Computed values

zinc blende AlP (F-43m, no. 216), -2.4% biaxial strain in the (110) plane; DFT-PBE; density: 2.375 g/cm3; nearest-neighbor distance averaged over all atoms: 2.350 Å; minimum distance from Al to its nearest neighbors: 2.350 Å; maximum distance from Al to its first-shell neighbors: 2.374 Å; ε_⊥ (normal to the (110) plane): 1.632 %; vs measured: unstrained AlP (cubic, F-43m): density 2.4 g/cm³ (300 K)
TiSiO4 (R-3m, no. 166); DFT-PBE; density: 1.853 g/cm3; nearest-neighbor distance averaged over all atoms: 1.674 Å; a-axis lattice constant: 5.628 Å; c-axis lattice parameter: 27.44 Å; average distance from the Ti site to its 4 nearest neighbors: 1.812 Å
pyrite IrS2; PBE+D3(BJ); density: 9.250 g/cm3; nearest-neighbor distance averaged over all atoms: 2.347 Å; a-axis lattice constant: 5.688 Å; min. NN distance for Ir: 2.347 Å; vs measured: IrS2 (Pnma): density 8.43 g/cm³ (300 K)
cubic BaSnO3 (Pm-3m); DFT-PBEsol; density: 7.140 g/cm3; nearest-neighbor distance averaged over all atoms: 2.239 Å; a-axis lattice constant: 4.135 Å; average distance from the Sn site to its 4 nearest neighbors: 2.067 Å; vs measured: density 7.24 g/cm³ (cubic, 298 K), a = 4.116 Å (cubic)
Ti2CoAl (P4/mmm, no. 123); DFT-PBEsol; density: 5.375 g/cm3; nearest-neighbor distance averaged over all atoms: 2.662 Å; a-axis lattice constant: 3.989 Å; c-axis lattice parameter: 3.526 Å; average distance from the Co site to its 12 nearest neighbors: 2.715 Å
GeVCSn (P3m1, no. 156); DFT-PBEsol; density: 5.867 g/cm3; nearest-neighbor distance averaged over all atoms: 2.229 Å; a-axis lattice constant: 3.452 Å; c-axis lattice parameter: 13.95 Å
Mg4Zn3O7 (R-3m, no. 166), R-3m order with 14% unlike pairs; DFT-PBE; density: 4.880 g/cm3; nearest-neighbor distance averaged over all atoms: 2.138 Å; a-axis lattice constant: 3.031 Å; c-axis lattice parameter: 52.02 Å
MgHfOs2C4 (P4mm, no. 99); DFT-PBE; density: 10.80 g/cm3; nearest-neighbor distance averaged over all atoms: 1.775 Å; a-axis lattice constant: 3.645 Å; c-axis lattice parameter: 7.307 Å
Hg2SeTe (P-4m2, no. 115); DFT-PBE; density: 7.455 g/cm3; nearest-neighbor distance averaged over all atoms: 2.773 Å; a-axis lattice constant: 4.582 Å; c-axis lattice parameter: 6.448 Å; average distance from the Hg site to its 4 nearest neighbors: 2.803 Å
MgTiO3 perovskite (Pnma, no. 62); DFT-r2SCAN; density: 4.056 g/cm3; nearest-neighbor distance averaged over all atoms: 1.971 Å; a-axis lattice constant: 5.271 Å; unit cell dimension b: 7.407 Å; c-axis lattice parameter: 5.040 Å; min. NN distance for Ti: 1.945 Å; vs measured: MgTiO3 (geikielite, rhombohedral, R-3): density 3.896 g/cm³ (X-ray)
Co3S4 (Fd-3m, no. 227), -1.5% biaxial strain in the (110) plane; DFT-PBE; density: 5.133 g/cm3; nearest-neighbor distance averaged over all atoms: 2.152 Å; minimum distance from Co to its nearest neighbors: 2.113 Å; maximum distance from Co to its first-shell neighbors: 2.250 Å; ε_⊥ (normal to the (110) plane): 1.547 %; vs measured: unstrained Co3S4 (linnaeite, Fd-3m): density 4.877 g/cm³ (298 K, X-ray cell volume)
Cr2Au (I4/mmm, no. 139); DFT-PBEsol (remark: doubtful); density: 12.51 g/cm3; nearest-neighbor distance averaged over all atoms: 2.470 Å; a-axis lattice constant: 2.974 Å; c-axis lattice parameter: 9.032 Å; average distance from the Au site to its 14 nearest neighbors: 2.808 Å